Simulation summary

elementary step MoI4* → MoI3* + I* on C2H5-covered Mo(110) with 3.6 preadsorbed C2H5 per nm², 1.12 nm² cell
functional: RPBE//rev-vdW-DF2
remark: the barrier may be too high, as the path starts above the reactants' lowest state; the saddle has no imaginary mode on a rigid slab; the layer rearranges into a higher form than its reference, and a lower one may exist
transition-state energy relative to the gas-phase reactant: -2.08 eV